reaction Ru(acac)2(CO)2* → Ru(acac)2(CO)* + CO* on Ru(10-11), acac: acetylacetonate by harmonic transition-state theory on rev-vdW-DF2 (remark: this method missed its lab check on barriers) => log10(k_f/s⁻¹) at 200 °C 11.4, log10(k_f/s⁻¹) at 300 °C 11.7, log10(k_f/s⁻¹) at 400 °C 12.0, log10 of the backward rate constant in site⁻¹ s⁻¹ at 300 °C and unit coverages 3.1, log10 of the fraction of gas-phase collisions with the surface that lead to reaction at 300 °C 0.0